With HSE06-D3(BJ)//r2SCAN+rVV10, we obtain for the reaction O-Zr(C5H5)(NMe2)2* + NH2 → O-Zr(C5H5)(NMe2)(NMeCH2)* + NH3 (hydrogen abstraction by a radical; following O-H* + ZrCp(NMe2)3 → O-Zr(C5H5)(NMe2)2* + HNMe2; the grafted Zr is bonded to one O of the surface) on α-cristobalite SiO2(101) with 4.9 single silanols per nm² (1.63 nm² cell) (remark: not checked against measurements) a reaction energy from separated reactants to separated products of -0.83 eV, a net energy change from isolated reactants to isolated products at the most favorable site examined of -0.87 eV, an energy change on going from infinitely separated reactants to surface-bound products, before any desorb of -1.49 eV and a desorption energy of the gas-phase product of 0.67 eV. Calculations on O-site N in InGaZnO4 [P2/m, monoclinic] (Ga and Zn ordered in rows, charge +1, spin 1, on the O site with 2 Ga and 2 Zn at a mean 1.99 Å, about Cs symmetry, nucleus: Ga with 4 O at 1.84 to 1.88 Å, 2.67 Å from the atom with the most spin) with r2SCAN on HSE06 geometries (remark: this charge is never the stable one; the isotropic part lacks core polarization; in a test radical the isotropic part was over 25% off the all-electron value) yield an isotropic hyperfine parameter a(⁶⁹Ga) of -32.5 MHz and a Ga-69 dipolar hyperfine constant A_dip (A∥ = A_iso + 2A_dip) of 0.61 MHz. With RPBE//rev-vdW-DF2, we obtain for N2H4 on Mo(110) with 7.1 preadsorbed NH per nm² (surface cell area 1.12 nm²) (remark: the same calculation in rev-vdW-DF2 missed its lab check on clean surfaces; the layer has a lower arrangement that the search missed; the search may have missed a lower arrangement of the layer) an E_ads (negative if bound) of -0.16 eV and a change in E_ads with respect to the pristine surface (positive = less strongly bound) of 0.75 eV. Calculations on a vacuum-separated HfO2 (100) slab containing 6 cation planes and constructed from the non-centrosymmetric orthorhombic structure (space group Pca2_1) (top and bottom surfaces each with 4 adsorbed H2O per 25 Å² cell, polar direction c) with LDA on r2SCAN+rVV10 geometries (remark: not checked against measurements) yield an energy with respect to the bulk monoclinic (P21/c) phase and isolated H2O at 0 K of -425.8 meV per cation and an energy of the parent bulk crystal relative to the bulk monoclinic (P21/c) phase of 48.6 meV per cation.